PBEsol gives V3MnRe2Co3Pt3 (P-1) (remark: doubtful: it relaxed to a cell whose proportions differ from the given one's by over 8%) an E_f of -0.28 eV/atom. HSE06 predicts that rhombohedral Pd4W (R-3m) (remark: doubtful: it includes the strain energy of another functional's geometry) has an E_f of -0.03 eV/atom.